[HSE06] Mg4PdAg2Sn (R-3m), neutral antisite Sn on the Mg sublattice (14-fold site), 32-atom supercell, referenced to the pure elements (remark: doubtful: it includes the strain energy of another functional's geometry): formation energy E_f = 0.64 eV
[HSE06] SrIrZnO5 (C2/c), neutral antisite Sr on the Zn sublattice, 32-atom supercell, referenced to the pure elements (remark: doubtful: it includes the strain energy of another functional's geometry): formation energy E_f = -1.05 eV
[r2SCAN] LuTaO4 (P2_1/c), neutral native Ta interstitial, 48-atom supercell, referenced to the pure elements: formation energy E_f = 5.25 eV
[r2SCAN] Sc2Pd3Al (P-3m1), neutral antisite Al on the Pd sublattice (next to 1 Al, 6 Pd and 7 Sc), 48-atom supercell, referenced to the pure elements: formation energy E_f = 0.90 eV
[PBEsol] In3Al5P6Sb2 (Cm), neutral vacant Al site (site 5 of 5), 48-atom supercell, referenced to the pure elements: formation energy E_f = 4.22 eV
[SG4] TaW (P-1), neutral N interstitial, 32-atom cell, W-rich (remark: doubtful: it includes the strain energy of another functional's geometry): formation energy E_f = -2.00 eV
[PET-OMat-S (machine-learned potential)] Rb5RhSeO2 (P4/mmm), neutral vacant Rb site (13-fold site), 36-atom supercell, referenced to the pure elements: formation energy E_f = 0.65 eV
[PBEsol] CoNi5Si6 (Pmm2), neutral antisite Ni on the Co sublattice, 48-atom supercell, referenced to the pure elements: formation energy E_f = 0.01 eV
[HSE06] Y3ScO (Pm-3m), neutral vacant Sc site, 35-atom supercell, referenced to the pure elements (remark: doubtful: it includes the strain energy of another functional's geometry): formation energy E_f = 1.39 eV
[vdW-DF2] Sr2MgS3 (P-3m1), neutral Li in an interstitial position, 24-atom supercell, referenced to the pure elements (remark: doubtful: it includes the strain energy of another functional's geometry): formation energy E_f = 1.85 eV
[WC] Sc2Ti2BiSb (I4mm), neutral antisite Sc on the Bi sublattice, 30-atom supercell, referenced to the pure elements (remark: doubtful: it includes the strain energy of another functional's geometry): formation energy E_f = 2.83 eV
[MS-PBEl] Ga8Te4SeS3 (Pm), neutral H in an interstitial position, 32-atom supercell, referenced to the pure elements (remark: doubtful: it includes the strain energy of another functional's geometry): formation energy E_f = 1.47 eV
[r2SCAN+SOC] Ba2Au4Zn3Ga (P-4m2), neutral antisite Au on the Zn sublattice (5-fold site), 30-atom supercell, referenced to the pure elements (remark: doubtful: it includes the strain energy of another functional's geometry): formation energy E_f = -0.07 eV
[BLYP] ScIn4AlN6 (C2), neutral In vacancy (site 3 of 4), 36-atom cell, from the pure elements (remark: doubtful: it includes the strain energy of another functional's geometry): formation energy E_f = 5.05 eV
[HSE06] LiSrZnF6 (P312), neutral vacant F site, 27-atom supercell, referenced to the pure elements (remark: doubtful: it includes the strain energy of another functional's geometry): formation energy E_f = -0.82 eV
[r2SCAN+SOC] WMoSn (I4/mmm), neutral vacant W site, 30-atom supercell, referenced to the pure elements (remark: doubtful: it includes the strain energy of another functional's geometry): formation energy E_f = 3.73 eV
[MS-B86bl] K2IrBr6 (Fm-3m), neutral Br vacancy, 36-atom cell, from the pure elements (remark: doubtful: it includes the strain energy of another functional's geometry): formation energy E_f = 0.69 eV
[r2SCAN] La8Ru3Pt2 (P-1), neutral vacant Ru site (7-fold site), 26-atom supercell, referenced to the pure elements: formation energy E_f = 0.77 eV
[SOGGA] La2AuGa7 (P-4m2), neutral C in an interstitial position, 30-atom supercell, referenced to the pure elements (remark: doubtful: it includes the strain energy of another functional's geometry): formation energy E_f = 2.42 eV
[PET-OMat-S (machine-learned potential)] Ta2VMoC2 (P3m1), neutral native Mo interstitial, 24-atom supercell, referenced to the pure elements: formation energy E_f = 5.68 eV
[r2SCAN+D3(BJ)] Sc5PtPd2 (Fmmm), neutral antisite Sc on the Pt sublattice, 32-atom supercell, referenced to the pure elements: formation energy E_f = 3.67 eV
[SevenNet-l3i5 (machine-learned potential)] CaRhAl11 (P-1), neutral vacant Al site (next to 12 Al, 1 Ca and 1 Rh), 26-atom supercell, referenced to the pure elements: formation energy E_f = 0.61 eV
[r2SCAN] Ba3In2O4S2 (I4/mmm), neutral vacant S site, 33-atom supercell, referenced to the pure elements: formation energy E_f = 2.71 eV
[PBEsol] LaRhZn11 (P-1), neutral vacant Zn site (next to 2 Rh and 8 Zn), 26-atom supercell, referenced to the pure elements: formation energy E_f = 1.45 eV